DFT results

Ni2AuSn4 (R-3m) by TASK (remark: not checked against measurements) -> total Fermi surface area, summed over both spins 23.7 Å⁻², Fermi velocity averaged over the Fermi surface 9.40 ×10⁵ m/s, Fermi-level DOS per atom 0.343 states/(eV atom)
hexagonal Laves phase YOs₂ by r2SCAN with spin–orbit coupling (remark: not checked against measurements; the lattice has imaginary phonons at 295 K in one or more functionals) -> total Fermi surface area, summed over both spins 23.6 Å⁻², Fermi velocity averaged over the Fermi surface 2.88 ×10⁵ m/s, Fermi-level DOS per atom 1.04 states/(eV atom)
Lu₂Ni₂In (Cmmm, no. 65), cell chosen so that a < b by TASK (remark: not checked against measurements) -> total Fermi surface area, summed over both spins 23.2 Å⁻², Fermi velocity averaged over the Fermi surface 6.71 ×10⁵ m/s, Fermi-level DOS per atom 0.445 states/(eV atom)